compound  functional  remark  computed slab band gap [eV]
amorphous SiO2/largely crystalline HfO2 with an oxide layer whose cations are 75% Sc and 25% P  r2SCAN with HSE06's opening  a learned potential made the glass  5.000
amorphous SiO2/largely crystalline HfO2 with an oxide layer whose cations are 75% Mo and 25% La  r2SCAN with HSE06's opening  a learned potential made the glass  3.143